Computed values

Formula & Case & Functional & Remark & Result \\
\hline
rutile TiO2 with 1 Ti replaced by Mg and 2 by Sb in a supercell of 8 formula units & lowest-energy atomic arrangement found, Imm2 after optimization at zero stress, referred to ideal rutile axes a ≤ b & LDA & not checked against measurements & lattice constant a 4.587 Å; lattice constant b 4.587 Å; lattice constant c 2.996 Å; volume per formula unit 31.52 Å³; largest deviation of a cell angle from 90° 0.4 degrees \\
wurtzite Al0.67Sc0.33N with Ga on 50% of the cation sites & stress-free, one quasi-random Ga24Sc16Al8N48 cell & r²SCAN & - & lattice constant a 3.292 Å; lattice constant c 5.169 Å \\